Q: What does r²SCAN give for corundum-type vanadium trioxide (space group R-3c) (+3% uniaxial strain along [11-20], other dimensions held)?
A: The density of states within about 0.2 eV of the Fermi level is 0.493 states/eV per atom, the spin polarisation near the Fermi level is 100 %, the largest spin moment on one atom is 1.911 μB, the energy relative to the unstrained cell is 6.858 meV/atom and the uniaxial stress, positive in tension is 8.167 GPa.
In the lab, unstrained V2O3 (R-3c) shows an ordered moment of 1.2 μB (for V).

Task: estimate the AM05 result for intermetallic Sn₃Ga (space group Pm-3m) (on the lattice of Cu3Ga).
Answer: density of states within about 0.2 eV of the Fermi level 0.386 states/eV per atom

Q: What does rVV10 give for intermetallic Cu₂RhCo₄Ni (space group P4/mmm)?
A: The density of states within about 0.2 eV of the Fermi level is 1.335 states/eV per atom, the spin polarisation near the Fermi level is -71.65 %, the shear modulus (Hill average) is 70.13 GPa, the Young's modulus (Hill average) is 186.7 GPa, the elastic constant C11 is 230.1 GPa and the elastic constant C12 is 181.4 GPa.

Task: estimate the HISS result for the silver titanium nitride Ag₂TiN₂ (space group P-3m1).
Answer: density of states within about 0.2 eV of the Fermi level 0.191 states/eV per atom

Task: estimate the HSE06 result for intermetallic Y₃Co₂Sn₄ (space group P-6).
Answer: density of states within about 0.2 eV of the Fermi level 0.211 states/eV per atom

Task: estimate the r²SCAN+SOC result for Y2Al3Si2 (space group C2/m) (-1.2% biaxial strain in the (100) plane).
Answer: density of states within about 0.2 eV of the Fermi level 0.279 states/eV per atom

Task: estimate the HSE06 result for the palladium iridium silicide PdIrSi₂ (space group P4mm).
Answer: density of states within about 0.2 eV of the Fermi level 0.240 states/eV per atom and mean Fermi velocity 7.428 10⁵ m/s

Task: estimate the LDA result for InBi (space group P4/mmm) (at 4 GPa).
Answer: density of states within about 0.2 eV of the Fermi level 0.560 states/eV per atom

Task: estimate the PBEsol+SOC result for intermetallic MnFe₂Ni (space group P4/mmm) (remark: doubtful).
Answer: density of states within about 0.2 eV of the Fermi level 1.086 states/eV per atom, largest spin moment on one atom 1.810 μB and largest orbital moment on one atom, in size 0.044 μB

Task: estimate the PBEsol result for intermetallic Sc₄TaCd₅ (space group P4/mmm).
Answer: density of states within about 0.2 eV of the Fermi level 0.946 states/eV per atom, shear modulus (Hill average) 29.47 GPa, Young's modulus (Hill average) 79.28 GPa, elastic constant C11 90.60 GPa, elastic constant C12 79.31 GPa and elastic constant C13 82.48 GPa

Task: estimate the HSE06 result for ZnSe (zinc monoselenide) (space group Fm-3m).
Answer: density of states within about 0.2 eV of the Fermi level 0.151 states/eV per atom and mean Fermi velocity 3.985 10⁵ m/s

Q: What does LDA give for NbAu (space group P4/mmm)?
A: The density of states within about 0.2 eV of the Fermi level is 0.857 states/eV per atom and the mean Fermi velocity is 5.444 10⁵ m/s.

Q: What does LAK give for intermetallic Sc₃Pd₂Al₄ (space group P-6)?
A: The density of states within about 0.2 eV of the Fermi level is 0.329 states/eV per atom.

Q: What does TASK give for intermetallic WPtNi₂Al₄ (space group R3m) (+2.25% uniaxial strain along [11-20])?
A: The density of states within about 0.2 eV of the Fermi level is 0.491 states/eV per atom.

Task: estimate the PBEsol result for tetragonal molybdenum digermanide (+3% uniaxial strain along [100], other dimensions held).
Answer: density of states within about 0.2 eV of the Fermi level 0.246 states/eV per atom, mean Fermi velocity 3.821 10⁵ m/s, energy relative to the unstrained cell 12.84 meV/atom and uniaxial stress, positive in tension 9.122 GPa

Q: What does r²SCAN give for intermetallic Sc₅Sn₄ (space group C2/m)?
A: The density of states within about 0.2 eV of the Fermi level is 0.647 states/eV per atom, the shear modulus (Hill average) is 40.87 GPa, the Young's modulus (Hill average) is 103.1 GPa, the Poisson's ratio (Hill average) is 0.262, the longitudinal speed of sound in a polycrystal is 4.746 km/s and the transverse speed of sound in a polycrystal is 2.697 km/s.

Task: estimate the LDA result for intermetallic Pd₂Au₃AgIn₃ (space group P-62m) (at 10 GPa).
Answer: density of states within about 0.2 eV of the Fermi level 0.309 states/eV per atom

Q: What does PBEsol give for intermetallic WRu₂Ni (space group P4/mmm)?
A: The density of states within about 0.2 eV of the Fermi level is 0.605 states/eV per atom, the mean Fermi velocity is 4.513 10⁵ m/s, the shear modulus (Hill average) is 165.7 GPa, the Young's modulus (Hill average) is 423.7 GPa, the elastic constant C11 is 489.8 GPa and the elastic constant C12 is 194.2 GPa.

Task: estimate the r²SCAN result for intermetallic RhNiCuAl₂ (space group P3m1) (at 3 GPa).
Answer: density of states within about 0.2 eV of the Fermi level 0.452 states/eV per atom

Q: What does MS1 give for intermetallic Ti₆CuGa₂ (space group P-62m)?
A: The density of states within about 0.2 eV of the Fermi level is 1.010 states/eV per atom.

Q: What does r²SCAN give for Ni5Ag3 (space group Fmmm) (-3.6% uniaxial strain along [100])?
A: The density of states within about 0.2 eV of the Fermi level is 0.855 states/eV per atom, the spin polarisation near the Fermi level is -67.45 %, the largest spin moment on one atom is 0.628 μB, the energy relative to the unstrained cell is 9.578 meV/atom and the uniaxial stress, positive in tension is -6.700 GPa.

Task: estimate the LDA result for 3R-tantalum(IV) selenide (space group R3m) (at 4 GPa).
Answer: density of states within about 0.2 eV of the Fermi level 0.762 states/eV per atom and mean Fermi velocity 3.011 10⁵ m/s

Task: estimate the PBEsol result for intermetallic CoIn₆ (space group P4/mmm).
Answer: density of states within about 0.2 eV of the Fermi level 0.626 states/eV per atom

Task: estimate the r²SCAN result for intermetallic Mg₂Ni (space group Fm-3m).
Answer: density of states within about 0.2 eV of the Fermi level 0.373 states/eV per atom, mean Fermi velocity 7.922 10⁵ m/s and energy relative to the P6222 structure 254.4 meV/atom

Q: What does PBEsol give for intermetallic Cu₅Sn₄ (space group I4/mmm)?
A: The density of states within about 0.2 eV of the Fermi level is 0.383 states/eV per atom.

Task: estimate the r²SCAN result for the chromium molybdenum arsenide CrMoAs₂ (space group Pmc2₁).
Answer: density of states within about 0.2 eV of the Fermi level 0.719 states/eV per atom

Task: estimate the mTASK result for ordered PbGe₀.₂Sn₀.₈ (space group R3m).
Answer: density of states within about 0.2 eV of the Fermi level 0.151 states/eV per atom

Q: What does LDA give for the cobalt gallium germanide Co₂Ga₂Ge (space group P-3m1) (+2% biaxial strain in the (0001) plane, other dimensions held)?
A: The density of states within about 0.2 eV of the Fermi level is 0.718 states/eV per atom.

Q: What does HSE06 give for Fe₂Si (diiron silicide) (space group P-3m1) (+1.6% uniaxial strain along [0001])?
A: The density of states within about 0.2 eV of the Fermi level is 0.330 states/eV per atom, the spin polarisation near the Fermi level is -23.63 % and the largest spin moment on one atom is 2.987 μB.

Q: What does optPBE-vdW give for ordered MoS₀.₅Te₁.₅ (space group Pm)?
A: The density of states within about 0.2 eV of the Fermi level is 0.322 states/eV per atom.

Q: What does PBEsol give for C40 VSi2 (space group P6222) (+1% biaxial strain in the (11-20) plane)?
A: The density of states within about 0.2 eV of the Fermi level is 0.602 states/eV per atom, the energy relative to the unstrained cell is 3.730 meV/atom and the mean in-plane stress, positive in tension is 4.625 GPa.

Task: estimate the r²SCAN+rVV10 result for Pt₂S₂Se₄Ta (space group P3m1).
Answer: density of states within about 0.2 eV of the Fermi level 0.258 states/eV per atom